Computed values

PET-MAD-S 1.6 (machine-learned potential) run on In3NAsSb (P3m1) finished: formation energy = 0.0 eV per atom
vdW-DF2 run on PdAu6AgIn2 (P3m1) (remark: doubtful: it includes the strain energy of another functional's geometry) finished: formation energy = 0.0 eV per atom
r²SCAN run on MgSnO2 (P4/nmm) (remark: doubtful: it includes the strain energy of another functional's geometry) finished: formation energy = -2.0 eV per atom
rSCAN run on Sn2SbNbO6 (P4/mmm) (remark: doubtful: it includes the strain energy of another functional's geometry) finished: formation energy = -1.6 eV per atom
r²SCAN run on YScSn (I4/mmm) finished: formation energy = -0.8 eV per atom
MACE-MPA-0 (machine-learned potential) run on ordered CoGe0.5Si0.5 (Pmn21) finished: formation energy = -0.4 eV per atom
GGA-PBEsol run on LiTaO3 (Pnma) finished: formation energy = -2.7 eV per atom; vs measured: LiTaO3 (hexagonal, R3c): formation enthalpy = -1419.2 kJ/mol (298 K)
LAK run on CuIn4AuSn4 (C2) (remark: doubtful: it includes the strain energy of another functional's geometry) finished: formation energy = 0.1 eV per atom
GGA-PBEsol run on Ti3NiSi8 (Pm-3m) finished: formation energy = -0.2 eV per atom
revPBE run on LaInBi (I41md) finished: formation energy = -0.5 eV per atom
PET-OMat-S (machine-learned potential) run on Mn2Fe3Pt3 (Pmm2) finished: formation energy = -0.1 eV per atom
GGA-PBEsol run on Zn3SSe2 (Immm) finished: formation energy = -0.5 eV per atom
GGA-PBE run on Tb3MnBi5 (P63/mcm) finished: formation energy = -0.5 eV per atom
GGA-PBE run on Ba2SrSn3O9 (Cmmm) finished: formation energy = -2.0 eV per atom
GGA-PBE run on ZrGe3O8 (C222) finished: formation energy = -2.0 eV per atom
LAK run on CrNbO4 (Cmmm) (remark: doubtful: it includes the strain energy of another functional's geometry) finished: formation energy = -2.7 eV per atom
PBE+D3(BJ) run on LiCdN (P21/c) (remark: doubtful: it includes the strain energy of another functional's geometry) finished: formation energy = 0.0 eV per atom
GGA-PBE run on TiCoAl2 (I4/mmm) finished: formation energy = -0.3 eV per atom
MACE-MPA-0 (machine-learned potential) run on PdNi3 (Cmmm) finished: formation energy = 0.1 eV per atom
GGA-PBE run on Mn7Ni6Ga13 (R-3m) finished: formation energy = -0.2 eV per atom
GGA-PBE run on Ag6Cl5I (Cmmm) (remark: doubtful: it includes the strain energy of another functional's geometry) finished: formation energy = -0.4 eV per atom
SevenNet-0+D3(BJ) (machine-learned potential) run on Sn3CO8 (C2) finished: formation energy = -1.5 eV per atom
GGA-PBEsol run on Ti4SiC (Imma) finished: formation energy = -0.3 eV per atom
GGA-PBEsol run on ordered Mg1.5Zn0.5SiO4 (R-3m) (remark: doubtful: it includes the strain energy of another functional's geometry) finished: formation energy = -2.6 eV per atom